DFT results

Calculations on the reaction Ru(tmm)(CO)3 → Ru(CO)3* + tmm* (Ru(tmm)(CO)3 = tricarbonyl(trimethylenemethane)ruthenium) at a full inhibitor layer of aniline (bound by aniline → C6H6N* + ½ H2; 5.4 per nm²), less one molecule per cell, on clean Cu(111) (supercell area 1.48 nm², p_gas = 10 Pa) with transition-state theory on optB88-vdW//r2SCAN+rVV10 (remark: not checked against measurements; the top may be a constrained point on the way into the layer; with estimated vibrations) yield an Arrhenius activation energy Ea with the adsorbed state as initial state, T = 250 °C of 2.94 eV, a log10(k/s⁻¹) from the adsorbed state at 250 °C of -15.0, a log kb (base 10, backward reaction, s⁻¹) at 250 °C of 4.9 and a log10(r_fwd / s⁻¹) per site at 250 °C, reverse reaction neglected of -23.4.
With transition-state theory on rev-vdW-DF2//r2SCAN+rVV10, we obtain for the reaction N-H* + hexyne → N-(hexyne·H)* (hexyne = 3-hexyne) on β-Si3N4(0001) with 6.0 OH/nm² and 6.0 NH/nm² (supercell area 1.50 nm², p_gas = 10 Pa) (remark: this method missed its lab check on sticking probabilities; a higher saddle may lie on the way; an unconfirmed saddle; the slab has a lower form; with estimated vibrations) a common logarithm of the net per-site reaction rate in s⁻¹ at 150 °C, competition from other reactions ignored of -36.7, a common logarithm of the net per-site reaction rate in s⁻¹ at 250 °C, competition from other reactions ignored of -29.7, a common logarithm of the net per-site reaction rate in s⁻¹ at 350 °C, competition from other reactions ignored of -25.0 and a common logarithm of the net per-site reaction rate in s⁻¹ at 450 °C, competition from other reactions ignored of -21.5.
With LAK on r2SCAN geometries, we obtain for an O atom (bonded to 1 In and 2 Ga at 1.84 to 2.25 Å) in amorphous InGaZnO4 of low density (4.75 g/cm³) (defect-free, quenched sample 3) (remark: such values missed their lab check; a learned potential made the glass) an oxygen-17 quadrupolar coupling C_Q of 4.92 MHz.
With r2SCAN+rVV10, we obtain for polar orthorhombic ZrO2 (space group 29) with cation-site Tm at 12.5% and compensating O vacancies on 3.12% of the O sublattice (fully relaxed, single Zr28Tm4O62 SQS) a V/N_cation of 34.39 Å³ and a ⟨δ_polar⟩ of the anions from fluorite sites of 0.221 angstrom.
Calculations on AlN(10-10), with one NH2 on each top Al and one H on each top N, after replacing 4.3 NH2 per nm² by Cl (0.93 nm² cell) with HSE06//r2SCAN+rVV10 yield a change in vacuum level on surface modification, aligned to the potential in the slab interior of 0.65 eV.
With rev-vdW-DF2, we obtain for the surface reaction CHNH(a) → CH(a) + NH(a) over Si-terminated IrSi(011) (axes b < a < c) (remark: not checked against measurements) a reaction energy with each species adsorbed separately of 1.48 eV.
Calculations on a t-Hf0.5Zr0.5O2 (110) slab in vacuum (P42/nmc, 6 cation layers) (indexed on a 3.6 × 3.6 × 5.2 Å cell, Hf and Zr in alternate planes, at +3% biaxial strain, bare, held to its symmetry) with r2SCAN on r2SCAN+rVV10 geometries (remark: not checked against measurements; keeps its phase only while its symmetry is held) yield a surface formation energy (mean of both faces, relative to the equally strained crystal) of 2.11 J/m^2, an energy above the unstrained bulk P21/c phase of 782.5 meV per cation and a magnitude of the vacuum potential step across the slab of 0.00 eV.
With LAK on r2SCAN geometries, we obtain for an O atom (bonded to 1 In, 1 Ga and 2 Zn; to 1 In, 1 Ga and 1 Zn without the defect; 3.96 Å from the defect) at interstitial H (charge -1; as H on metal; nearest metals Ga at 1.6 Å, Zn at 2.1 Å, Ga at 2.6 Å, Zn at 2.7 Å and Ga at 3.1 Å) in amorphous In-Ga-Zn oxide (In:Ga:Zn = 1:1:2) (remark: such values missed their lab check; a learned potential made the glass; usually not the lowest form at this charge) an oxygen-17 quadrupolar coupling C_Q of -2.89 MHz.
Calculations on the reaction O-H* + Hf(NMe2)4 → O-Hf(NMe2)3* + HNMe2 (Hf(NMe2)4 = tetrakis(dimethylamido)hafnium) at a full inhibitor layer of pivalic acid (bound by tBuCOOH + OH* → C5H9O2* + H2O; 2.8 per nm²) on amorphous SiO2 surface with an OH density of 4.1 nm⁻² (supercell area 1.45 nm², p_gas = 10 Pa) with transition-state theory on optB88-vdW//r2SCAN+rVV10 (remark: not checked against measurements; an unconfirmed saddle; one patch of a glass that a learned potential made; the slab has a lower form; with estimated vibrations) yield an Arrhenius activation energy Ea with the adsorbed state as initial state, T = 250 °C of 0.60 eV, a log10(k/s⁻¹) from the adsorbed state at 250 °C of 1.9, a log kb (base 10, backward reaction, s⁻¹) at 250 °C of 10.4 and a log10 of the probability of reaction per gas-surface collision at 250 °C of -7.3.
With PBEsol, we obtain for rutile TiO2 with 2 Ti replaced by P and 2 O by N in a supercell of 8 formula units (lowest-energy configuration in the search, zero-stress geometry, symmetry C2, a ≤ b along the parent rutile axes) (remark: the same calculation in PBEsol on the r2SCAN+rVV10 structure missed its lab check; the rutile cell is partly reconstructed) a clamped-ion permittivity ε∞,a of 5.47, a high-frequency dielectric constant along b of 5.47 and a high-frequency dielectric constant along c of 7.08.
Calculations on the reaction Co(Cp)* → Co(cyclo[CCHCHCHCH])* + H* on Co/Si-terminated CoSi(100) with optB88-vdW//rev-vdW-DF2 (remark: this method puts whole depositions too far uphill) yield a reaction energy with each species adsorbed separately of 0.67 eV.
Calculations on the aqueous Si–O cleavage intermediate of Si(OH)3-OSiH3 (cluster model for SiO2) with OH⁻ as the attacking species (1 further explicit water, etchant at 1 mol/L, associative path; at this point: adduct) with ωB97M-V/SMD//B3LYP-D4 yield a Wiberg bond order (WBO) of the silicon–oxygen bond to the leaving group of 0.53, a net atomic charge of the silicon centre from intrinsic atomic orbitals of 1.86 e and a leaving O atom charge (IAO) of -1.05 e.
Calculations on the reaction Mo(CO)5* + H2 → Mo(CO)4(H2)* + CO on TiN(111), with a full layer of O in the places of the next N, and H on one O in three, carrying the product of Mo(CO)6 → Mo(CO)5* + CO (supercell area 0.93 nm², p_gas = 10 Pa) with transition-state theory on r2SCAN+rVV10 (remark: not checked against measurements; the ligand could probably leave far faster unaided; the precursor's own reaction is doubtful; the saddle may be that of another motion) yield a log₁₀ of the Arrhenius prefactor for the surface reaction starting from the adsorbed state, in s⁻¹, at 250 °C of 14.2 and a log10(k/s⁻¹) from the adsorbed state at 250 °C of 2.8.
With harmonic transition-state theory on optB88-vdW//rev-vdW-DF2, we obtain for loss of one I atom from adsorbed Al(C2H5)I2 to the surface, forming Al(C2H5)I* and I*, on Al-terminated Al3Ti(110) (remark: the same calculation in rev-vdW-DF2 missed its lab check on barriers) a lg(k_fwd/s⁻¹) at 200 °C of 11.8, a lg(k_fwd/s⁻¹) at 300 °C of 11.9, a lg(k_fwd/s⁻¹) at 400 °C of 11.9, a log10 of the reverse reaction rate per site in s⁻¹ at unit coverages and 300 °C of 11.9 and a log10 of the reactive sticking probability at 300 °C of 0.0.
Calculations on the etch step (*Si)SiCl3 → *SiCl + SiCl2(g) (SiCl2 leaving; once the site has reacted with 2 Cl2; Ge in place of one of the site's Si neighbours) on Si(100)-(2×1) surface with every surface dimer terminated by one Cl per atom (simulation cell with a 1.18 nm² cross-section parallel to the surface) with HSE06-D3(BJ)//r2SCAN+rVV10 (remark: r2SCAN+rVV10 missed its lab check on barriers; includes the strain of a crowded layer) yield an activation barrier of 0.91 eV, a reverse reaction barrier with the products still adsorbed of 0.24 eV and an Ea,overall (largest rise from any state to a later one, incl. desorption) of 1.08 eV.
Calculations on the reaction NbI5* + Si* → NbI4* + SiI* on Si-terminated NbSi2(10-12) with RPBE//rev-vdW-DF2 (remark: only an estimate, as no saddle converged) yield an Ea relative to separately adsorbed reactants of 0.83 eV.
Calculations on interstitial Ag in monoclinic HfO2 (P21/c) (net spin 0 μB at charge +3 and 1 μB at charge +2) with HSE06 (remark: the host also self-traps holes; such energies were too low in their lab check) yield a vertical photoionisation energy for hole release from charge state +3 of 2.29 eV.
With ωB97M-V//ωB97X-D3(BJ), we obtain for the gas-phase dissociation AlMePh⁺ → AlMe + Ph⁺ (remark: not checked against measurements) a dissociation energy D_0 of 4.36 eV.
Calculations on the reaction Si-O + H2O → Si-OH + H-O of one molecule with one Si-O bond in amorphous-phase Si2N2O (at one 1.67 Å bond picked for a low product, with the attacked Si bonded to 2 O and 2 N, and the leaving O to 2 Si at an angle of 89° to the bond, at the transition state) with r2SCAN+rVV10 (remark: a learned potential made the glass; the highest of 2 saddles) yield a Bader charge on the attacked Si atom of 3.17 e, a Bader effective charge of the departing O atom of -1.59 e, an AIM charge on the oxygen atom from the reactant molecule of -1.40 e and a QTAIM charge of the transferred H atom of 0.67 e.
With r2SCAN+rVV10//rev-vdW-DF2, we obtain for Mo(C6H6)2(ads) → Mo(C6H6)(ads) + C6H6(ads) on Si-terminated t-MoSi2(112) (remark: the same calculation in rev-vdW-DF2 missed its lab check; the path may rise further; only an estimate, as no saddle converged) an ETS − EIS, with the adsorbed reactant as initial state of 2.14 eV and an ETS − E(gas-phase reactant) of 1.00 eV.
Calculations on Cu diffusing by the vacancy mechanism in Ti2CN (I4_1/amd, tetragonal) (ordered alloy, substitutional on the Ti site, paired with a Ti vacancy) with PBEsol on r2SCAN geometries (remark: the same calculation in r2SCAN missed its lab check) yield an activation energy of diffusion at a fixed vacancy concentration of 3.56 eV.
Calculations on the gas-phase dissociation HfF(OH)3⁺ → HfF(OH)2 + OH⁺ with ωB97M-V//ωB97X-D3(BJ) (remark: not checked against measurements) yield a dissociation energy D_0 of 7.75 eV.
With PBEsol, we obtain for Be/Hf co-doped rocksalt AlN with 16.7% Be and 16.7% Hf on the cation sites (fully relaxed, single Al32Be8Hf8N48 SQS) (remark: the same calculation in r2SCAN+rVV10 missed its lab check) a ΔE vs. wurtzite (B4) of 149.5 meV per formula unit.
Calculations on the V_C-V_Si associate in 4H-SiC (4H polytype, charge -3, spin 1/2, on the hexagonal site of C and the quasi-cubic site of Si, about Cs symmetry, nucleus: C with 4 Si at 1.88 to 1.90 Å, 1.9 Å from the atom with the most spin, mean of 2 alike) with r2SCAN on HSE06 geometries yield a spin density integrated over the atom's Voronoi cell of 0.034 electrons.
Calculations on Pt substitutional at the Mo site of freestanding single-layer 2H-MoTe2 with r2SCAN+rVV10 yield a thermodynamically stable charge state with the Fermi level at mid-gap of 0.00 e.
With r²SCAN, we obtain for a Si vacancy near the interface of SiO2 on Si(001) under 1.5% biaxial compression (7.7 Å into the Si from interface 1, at a site bonded to 4 Si) (remark: one site in one model; the same calculation in HSE06 missed its lab check) an Et − Ev (0/-1), Si of 0.38 eV.
Calculations on the V_O-V_O associate in cubic Y2O3 (charge -1, spin 1/2, about C2 symmetry, nucleus: Y with 5 O at 2.23 to 2.33 Å, 3.56 Å from the atom with the most spin, mean of 2 alike) with r2SCAN on HSE06 geometries (remark: hardly checked against measurements for such a metal; the orbital term is left out, and may be large; the isotropic part lacks core polarization) yield an isotropic HFCC of ⁸⁹Y of 3.99 MHz and an A_dip(⁸⁹Y) (A∥ = A_iso + 2A_dip) of 0.62 MHz.
Calculations on a W atom (bonded to 6 F, and to Rh of the surface) of intact adsorbed WF6 on bare Rh(111) (coverage 1.01 per nm²) with r2SCAN ΔSCF on r2SCAN+rVV10 geometries (remark: not checked against measurements; less sure for a transition metal in a compound) yield a W 4f7/2 BE shift from W with 6 bonded F neighbors in WF6 vapor (WF of the adsorbate-free surface added) of -6.39 eV, an initial-state W 4f7/2 binding energy shift (vs. W bound to 6 F in gaseous WF6, work function of the adsorbate-free surface added) of -2.36 eV and a screening contribution to the W 4f7/2 binding energy shift with respect to W bound to 6 F in gaseous WF6, with the work function of the adsorbate-free surface added of -4.03 eV.
With ωB97M(2)//PBE0-D3(BJ), we obtain for the gas-phase reaction Si(NEt2)(OMe)3 → Si(NEt2)(OMe)2 + OMe (remark: not checked against measurements) a BDE at 298 K of 513.1 kJ mol⁻¹.
With r2SCAN+rVV10, we obtain for AlN in the zinc blende structure with magnesium occupying 8.33% of the cation sites and oxygen 8.33% of the anion sites (fully relaxed, single Al44Mg4N44O4 SQS) an effective coordination number of O of 3.8 and an average bond length of O of 1.920 angstrom.
With scalar-relativistic r2SCAN, we obtain for an isolated neutral Sn–I atom pair (lowest-energy state found, μ > 0 for I(δ+) polarity) a dipole moment at a separation of 0.8 Å of -1.67 D, a dipole moment at a separation of 0.9 Å of 0.62 D, a dipole moment at a separation of 1 Å of 1.41 D, a dipole moment at a separation of 1.1 Å of 1.97 D, a dipole moment at a separation of 1.2 Å of 2.24 D and a dipole moment at a separation of 1.3 Å of 2.39 D.
With r²SCAN, we obtain for a Zn atom (neighbours O at 1.88, 1.92 and 1.95 Å; H at 1.67 Å; nearest metal Zn at 2.96 Å; 1.67 Å from the defect) at interstitial H (charge -1; as H on metal; nearest metals Zn at 1.7 Å, In at 1.8 Å, In at 3.1 Å, Zn at 3.1 Å and In at 3.3 Å) in amorphous InZnO_x (In/Zn = 1/1) (remark: such values missed their lab check; a learned potential made the glass; usually not the lowest form at this charge; includes a lasting rearrangement of the glass) a ⁶⁷Zn quadrupolar coupling constant C_Q of 15.1 MHz and an asymmetry parameter of the nuclear quadrupole interaction of 0.24.